Computed values

- amorphous InGaZnO4 containing an O_i defect, site relaxing to a peroxide at q = 0, with O–Ga = 1.84 Å and O–In = 2.18 Å on one O, O–Zn = 1.98 and 2.02 Å on the other: HSE06 (relaxed in HSE06) (remark: a learned potential made the glass; not checked against measurements, and a related check on crystals missed; the RPA puts such levels lower in energy; one site in one model) transition level below conduction band (0/-2) 1.02 eV